{"compound": "Pca2_1 HfO2 (100) slab in vacuum (6 cation layers)", "system": "P ∥ c, bare 1×2 slab cell, 2 Dy-for-Hf substitution(s) and 1 O vacancy per 51 Å², dopants mid-film", "method": "LDA on r²SCAN+rVV10 geometries", "remark": "not checked against measurements; the doped film is only metastable; includes a rearrangement of a face", "ΔE_sol per Dy, C-type Dy2O3 → m-HfO2 [eV per Dy]": 0.542, "unsigned change in vacuum-level step relative to the undoped film [eV]": 0.37}